TASK run on O_i near the a-HfO2/a-InGaZn4O7 interface, 0.3 Å into amorphous HfO2 from interface 2, bonded to 1 O at charge +2 and to 1 Hf + 1 In + 1 Zn at charge -2 (remark: one site in one model; includes a wider rearrangement of the stack; the defect moves or rebonds away from this site; not converged with the cell's size; the same calculation in HSE06 missed its lab check) finished: ε(0/-2) − E_VBM, a-InGaZn4O7 = 1.02 eV